[r2SCAN] InGaZnO4 (amorphous, low density, 5.53 g/cm³), Zn atom (with a share of the trapped electrons; neighbours O at 1.97, 1.98 and 2.10 Å; nearest metal Ga at 2.34 Å; 3.58 Å from the defect) at interstitial H (charge -1; as a hydroxyl; nearest metals In at 2.5 Å, Ga at 2.6 Å, In at 2.8 Å, In at 2.8 Å and Zn at 2.9 Å) (remark: a learned potential made the glass; it may ionize in a larger cell; metals trap two of the electrons, and in HSE06 such forms are almost never as stable as charge +1): excess s-electron population in the atomic sphere over that of the same atom in the absence of the defect = 0.09